Simulation summary

According to optB88-vdW//rev-vdW-DF2, an overlayer of CH$_{3}$C on Al-terminated Ni$_{2}$Al$_{3}$(10$\bar{1}$1) (1.21 nm² cell) (remark: not checked against measurements) has a mean energy of formation per adsorbate from CH$_{4}$(g) and H$_{2}$(g) at 0.8 per nm² of 0.88 eV, a mean energy of formation per adsorbate from CH$_{4}$(g) and H$_{2}$(g) at 4.1 per nm² of 1.05 eV, a mean energy of formation per adsorbate from CH$_{4}$(g) and H$_{2}$(g) at 5.0 per nm² of 1.28 eV, a mean energy of formation per adsorbate from CH$_{4}$(g) and H$_{2}$(g) at 5.8 per nm² of 1.45 eV and a mean energy of formation per adsorbate from CH$_{4}$(g) and H$_{2}$(g) at 8.3 per nm² of 1.87 eV.
At the r²SCAN+rVV10//rev-vdW-DF2 level, an adlayer of atomic H on Ir(100) (1.19 nm² cell) shows a mean formation energy per adsorbate at 0.8 per nm², against H$_{2}$(g) of -0.79 eV, a mean formation energy per adsorbate at 2.5 per nm², against H$_{2}$(g) of -0.80 eV, a mean formation energy per adsorbate at 5.0 per nm², against H$_{2}$(g) of -0.80 eV, a mean formation energy per adsorbate at 7.6 per nm², against H$_{2}$(g) of -0.81 eV, a mean formation energy per adsorbate at 10.1 per nm², against H$_{2}$(g) of -0.82 eV and a mean formation energy per adsorbate at 13.4 per nm², against H$_{2}$(g) of -0.83 eV.
At the r²SCAN+rVV10//rev-vdW-DF2 level, NiAl(100)-Al surface carrying an atomic O adlayer (1.0 nm² cell) (remark: not checked against measurements; lies above a mixture of thinner and denser layers in rev-vdW-DF2) shows a mean formation energy per adsorbate at 4.0 per nm², against O$_{2}$(g) of -4.24 eV.
According to rev-vdW-DF2, an adlayer of atomic C on Al-terminated D023-ZrAl3(110) (1.47 nm² cell) (remark: not checked against measurements; lies above a mixture of thinner and denser layers in rev-vdW-DF2) has a mean energy of formation per adsorbate from CH$_{4}$(g) and H$_{2}$(g) at 2.0 per nm² of 2.00 eV.
According to rev-vdW-DF2, a layer of Rh adatoms on the Rh(100) surface (1.16 nm² cell) (remark: not checked against measurements; lies above a mixture of thinner and denser layers in rev-vdW-DF2) has a ΔE$_{f}$ per adsorbate at 3.4 nm^-2 vs. Rh(s), mean of 0.38 eV, a ΔE$_{f}$ per adsorbate at 5.2 nm^-2 vs. Rh(s), mean of 0.36 eV, a ΔE$_{f}$ per adsorbate at 6.9 nm^-2 vs. Rh(s), mean of 0.22 eV, a ΔE$_{f}$ per adsorbate at 8.6 nm^-2 vs. Rh(s), mean of 0.20 eV, a ΔE$_{f}$ per adsorbate at 10.3 nm^-2 vs. Rh(s), mean of 0.14 eV and a ΔE$_{f}$ per adsorbate at 12.0 nm^-2 vs. Rh(s), mean of 0.08 eV.
According to rev-vdW-DF2, an adlayer of Me-amd on Al/Cu-terminated η2-CuAl(001) (axes b < c < a) (1.48 nm² cell, Me-amd: N,N'-dimethylacetamidinate) (remark: not checked against measurements) has an adsorbate formation energy, averaged over all adsorbates at 0.7/nm², with respect to CH$_{4}$(g), NH$_{3}$(g) and H$_{2}$(g) of 2.13 eV, an adsorbate formation energy, averaged over all adsorbates at 1.4/nm², with respect to CH$_{4}$(g), NH$_{3}$(g) and H$_{2}$(g) of 2.17 eV, an adsorbate formation energy, averaged over all adsorbates at 2.0/nm², with respect to CH$_{4}$(g), NH$_{3}$(g) and H$_{2}$(g) of 2.23 eV, an adsorbate formation energy, averaged over all adsorbates at 2.7/nm², with respect to CH$_{4}$(g), NH$_{3}$(g) and H$_{2}$(g) of 2.27 eV and an adsorbate formation energy, averaged over all adsorbates at 3.4/nm², with respect to CH$_{4}$(g), NH$_{3}$(g) and H$_{2}$(g) of 2.58 eV.